Calculated properties

According to r2SCAN + SOC, conduction electrons in monoclinic Ag2ZnSiO4 (space group Pc, #7) (remark: The undoped crystal's own electrons and holes change the coefficient by 10 μV/K or more up to 10¹⁸ per cm³ at 900 K, and the second set's often at heavier doping and lower temperature too. Those values hang on the gap, and on giving electrons and holes the same relaxation time. r2SCAN usually makes a gap too narrow. HSE06 gives these bands a gap of 2.18 eV) has an absolute Seebeck coefficient S(T = 600 K) at doping level N = 1e+18 cm⁻³ of -450 μV/K, an absolute Seebeck coefficient S(T = 600 K) at doping level N = 1e+19 cm⁻³ of -256 μV/K and an absolute Seebeck coefficient S(T = 600 K) at doping level N = 1e+20 cm⁻³ of -96 μV/K.
At the r2SCAN + SOC level, p-type transport in elpasolite Rb2KBiF6 shows an absolute Seebeck coefficient S(T = 600 K) at doping level N = 1e+18 cm⁻³ of 773 μV/K, an absolute Seebeck coefficient S(T = 600 K) at doping level N = 1e+19 cm⁻³ of 574 μV/K, an absolute Seebeck coefficient S(T = 600 K) at doping level N = 1e+20 cm⁻³ of 376 μV/K and an absolute Seebeck coefficient S(T = 600 K) at doping level N = 1e+21 cm⁻³ of 175 μV/K.
At the HSE06 + SOC level, holes in Ga2SbS4 (space group P4/nnc) shows an absolute Seebeck coefficient S(T = 600 K) at doping level N = 1e+18 cm⁻³ of 722 μV/K, an absolute Seebeck coefficient S(T = 600 K) at doping level N = 1e+19 cm⁻³ of 524 μV/K, an absolute Seebeck coefficient S(T = 600 K) at doping level N = 1e+20 cm⁻³ of 326 μV/K and an absolute Seebeck coefficient S(T = 600 K) at doping level N = 1e+21 cm⁻³ of 136 μV/K.
At the HSE06 + SOC level, conduction electrons in hexagonal NaBeAs (space group P63/mmc, #194) shows an absolute Seebeck coefficient S(T = 600 K) at doping level N = 1e+18 cm⁻³ of -687 μV/K, an absolute Seebeck coefficient S(T = 600 K) at doping level N = 1e+19 cm⁻³ of -489 μV/K, an absolute Seebeck coefficient S(T = 600 K) at doping level N = 1e+20 cm⁻³ of -295 μV/K and an absolute Seebeck coefficient S(T = 600 K) at doping level N = 1e+21 cm⁻³ of -129 μV/K.